DFT results

Q: What does r2SCAN+rVV10 give for a neutral Ta vacancy in TaWSe4 (P-6m2) (24-atom cell)?
A: The mean outward shift of the defect site's first shell of neighbours is 0.029 Å and the largest shift of a host atom is 0.102 Å.

Task: estimate the rigid-ion Morse (force field) result for ZnMgGe4O10 (C2).
Answer: volume 11.3 Å³/atom

Task: estimate the MACE-MPA-0 (machine-learned potential) result for Bi on the Cu site in L1₁-ordered CuPt (1/16 substitution).
Answer: substitution energy 0.83 eV

Q: What does PBEsol+D3(BJ) give for the (010) Cd2MgSe3 surface (Imm2) (film thickness 12.8 Å) (remark: doubtful: it includes the strain energy of another functional's geometry)?
A: The surface energy is 0.60 J/m2.

Q: What does vdW-DF-cx give for P on the Se site in Pt3Cs2Se4 (Fmmm) (1/16 substitution)?
A: The computed widest gap near the Fermi level is 0.946 eV and the computed gap between filled and empty levels is 0.107 eV.

Task: estimate the HSE06 result for the (001) VNaF4 surface (P2_1/c) (film thickness 11.0 Å).
Answer: surface energy 0.49 J/m2

Q: What does r2SCAN+D3(BJ) give for HfTi3Br10I2 (Cm) (remark: doubtful)?
A: The energy of formation is -1.61 eV/atom.

Q: What does PBEsol give for Mo2NbTa (P4/mmm)?
A: The density of states within about 0.2 eV of the Fermi level is 0.591 states/eV per atom, the mean Fermi velocity is 7.410 10⁵ m/s, the shear modulus (Hill average) is 87.79 GPa, the Young's modulus (Hill average) is 234.7 GPa, the elastic constant C11 is 412.4 GPa and the elastic constant C12 is 153.8 GPa.

Task: estimate the PBEsol result for a neutral C-site vacancy in In3La9C2 (P-3m1) (supercell of 28 atoms).
Answer: density of states within about 0.4 eV of the Fermi level 0.955 states/eV per atom

Q: What does BEEF-vdW give for Cr on the Ti site in Au4Ti (C2/m) (1/6 substitution)?
A: The density of states within about 0.4 eV of the Fermi level is 0.547 states/eV per atom, the spin polarisation near the Fermi level is 15.50 %, the net spin moment of the cell is 4.126 μB and the largest spin moment on one atom is 3.711 μB.

Task: estimate the r2SCAN result for Cu2HgSnS2Te2 (C2) (remark: doubtful: the average over energy may be far from the value at the Fermi level itself, and can even change the other way).
Answer: density of states within about 0.4 eV of the Fermi level 0.128 states/eV per atom

Q: What does PBEsol+DMFT give for a neutral S-site vacancy (next to 1 Mg and 3 Y) in CrY3Mg2S8 (R-3m) (supercell of 28 atoms)?
A: The largest lasting moment of a d shell in the paramagnet is 3.173 μB and the largest instantaneous moment of a d shell is 3.357 μB.

Task: estimate the r2SCAN+D3(BJ) result for Ga5CdIn2Se6S2 (R3m) (small pair separation).
Answer: lattice constant a 7.719 Å, lattice constant c 48.02 Å and shortest distance between the two Cd atoms 4.038 Å

Task: estimate the HISS+SOC result for the (010) surface of Ga3Al2PAs4 (Cm) (8.0 Å film).
Answer: computed band gap 2.01 eV

Q: What does HSE06 give for the (110) CuAuYMg surface (F-43m) (film thickness 4.7 Å) (remark: doubtful)?
A: The work function is 3.11 eV.

Task: estimate the LDA result for SnZnPdIr (I-4m2) (remark: doubtful: it includes the strain energy of another functional's geometry).
Answer: energy of formation -0.31 eV/atom